When ordered HfSe₁.₂Te₀.₈ (Cm, #8) is calculated with r2SCAN+D3(BJ), the V/N is 28.0 Å³/atom.

When Ge substituting for Sb (4-fold site) in Sr2Ag4BiSb3 (P-4m2) (1 in 12) is calculated with DFT (PBEsol), the density of states within about 0.4 eV of the Fermi energy is 0.253 states/eV per atom.

When a Zn_{Mn} center in Heusler MnCo₂Ge (on 1 of 8 sublattice sites) is calculated with DFT (PBEsol), the energy of substitution is 0.43 eV.

When a Nb_{Ta} center in TaPtSe₃Te (Cm, #8) (Nb doping level: 25%) is calculated with vdW-DF3-opt1, the density of states within about 0.4 eV of the Fermi energy is 0.483 states/eV per atom.

When the (010) surface plane of Co₂PtNi₄ (Imm2, #44) (8.7 Å thick) is calculated with DFT (PBEsol), the density of states within about 0.2 eV of the Fermi energy is 1.349 states/eV per atom, the spin polarization near the Fermi level is -71.50 % and the largest local spin magnetic moment μ_spin is 1.943 μB.

When Cr₂Ti₂NbN₅ (I4mm, #107) is calculated with DFT (PBEsol) (remark: not the ground state), the density of states within about 0.4 eV of the Fermi energy is 0.507 states/eV per atom, the spin polarization near the Fermi level is 15.14 % and the largest local spin magnetic moment μ_spin is 1.976 μB.

When the (112̄0) surface plane of Co₂NiAl₃ (P3m1, #156) (8.1 Å thick) is calculated with hybrid DFT (HSE06) (remark: doubtful: it includes the strain energy of another functional's geometry), the surface energy per unit area is 1.47 J m⁻².

When the (110) surface plane of KNa₂P (Fm3̄m, #225) (5.1 Å thick) is calculated with hybrid DFT (HSE06), the surface energy per unit area is 0.28 J m⁻².

When La₅PtZn₄ (P4/mmm, #123) is calculated with DFT (r2SCAN), the V/N is 26.1 Å³/atom.

When TiTa2Nb5C4 (P3m1) is calculated with r2SCAN+rVV10, the density of states within about 0.4 eV of the Fermi energy is 0.474 states/eV per atom.

When TiMoSi (P-62m) is calculated with HSE12s, the density of states within about 0.2 eV of the Fermi energy is 0.630 states/eV per atom.

When a Sn_{Sb} center (site 1 of 4) in a sheet of ordered Sb₂Se₁.₅Te₁.₅ (Sn doping level: 12.5%) is calculated with DFT (r2SCAN) (remark: doubtful: the moment doesn't fit the electron count, so bands are partly filled on this k-mesh), the total spin magnetic moment of the cell is 0.778 μB and the largest local spin magnetic moment μ_spin is 0.129 μB.